First-principles data

## a-InGaZnO (In:Ga:Zn = 3:1:1), 98 O atoms, no defects, quench #3
LAK on r2SCAN geometries results
remark: such values missed their lab check; a learned potential made the glass
mean size of the quadrupole coupling C_Q of ¹⁷O (over all): 3.24 MHz
mean size of the quadrupole coupling C_Q of ¹⁷O (over the 43 bonded to 3 metals): 4.20 MHz
mean size of the quadrupole coupling C_Q of ¹⁷O (over the 53 bonded to 4 metals): 2.44 MHz

## N2 adsorbed on bare monoclinic ZrO2(-111), coverage 0.75 per nm², intact
RPBE-D3//r2SCAN+rVV10 results
adsorption energy (negative if bound): -0.22 eV

## wurtzite AlN containing 12.5 at.% scandium relative to total cations, unstressed single-domain crystal, disorder represented by a single Al42Sc6N48 quasirandom cell
DFT (LDA) results
piezoelectric constant d33: 10.4 pm/V
piezoelectric constant d31: -4.1 pm/V
piezoelectric constant d15: -3.1 pm/V
piezoelectric constant d33,f of a clamped film (along c): 6.86 pm/V

## Ge (Fd-3m) doped with 1.56 at.% substitutional Te (6.8×10²⁰ cm⁻³), periodic neutral impurities, r2SCAN lattice of the undoped host, spin-orbit coupling neglected, conduction band minimum taken at the L point
DFT-r2SCAN results
remark: the same calculation in HSE06 missed its lab check
rise of the absorption edge (undoped host with as many electrons in rigid bands): 0.639 eV
optical effective mass (undoped host with as many electrons in rigid bands): 0.202 m_e
unscreened plasma energy (undoped host with as many electrons in rigid bands): 3.05 eV

## a-InGaZnO (In:Ga:Zn = 4:2:3), Ga atom (bonded to 4 O; 3.25 Å from the defect) at an O vacancy (charge 0; the missing O was bonded to 1 In, 1 Ga and 2 Zn; nearest metals Ga at 1.7 Å, Zn at 1.9 Å, Zn at 2.0 Å, In at 2.9 Å and Ga at 3.2 Å)
DFT-r2SCAN results
remark: not checked against measurements; a learned potential made the glass; with the core hole its sign may differ
initial-state Ga 1s binding-energy shift (relative to its element's mean in the defect-free film): 0.26 eV
initial-state Ga 1s binding-energy shift (relative to the same atom without the defect): 0.00 eV

## H-passivated Si(001)-2×1, except at the reaction site, with a single C atom in the closest non-bonded top-layer site of the same type, reaction Ge2H6(g) → GeH3* + GeH3* (dissociative adsorption) at the two atoms of one dimer (bare Si and bare Si), lateral cell area of 2.36 nm²
r2SCAN+rVV10 results
zero-point correction to the activation barrier (from the adsorbed state): -0.08 eV
zero-point correction to the transition-state energy (relative to the separated reactants): -0.06 eV
zero-point correction to the adsorption energy before reaction: 0.02 eV

## amorphous InZnO_x (In/Zn = 2/1), O atom (bonded to 3 In and 1 Zn; 3.31 Å from the defect) at interstitial H (charge -1; as a hydroxyl; nearest metals Zn at 2.2 Å, In at 2.6 Å, Zn at 2.9 Å, In at 3.1 Å and In at 3.1 Å)
LAK on r2SCAN geometries results
remark: such values missed their lab check; a learned potential made the glass; the structure isn't a minimum in HSE06; it may ionize in a larger cell; metals trap two of the electrons, and in HSE06 such forms are almost never as stable as charge +1; includes a lasting rearrangement of the glass
quadrupole coupling C_Q of ¹⁷O: 2.79 MHz

## gaseous GeHMe2⁺, singlet, cation of: hydridodimethylgermanium
ωB97X-D3(BJ) results
Hirshfeld charge on the Ge atom: 0.75 e
Hirshfeld charge on the lone H on the central Ge: 0.01 e
Hirshfeld charge on each methyl ligand: 0.12 e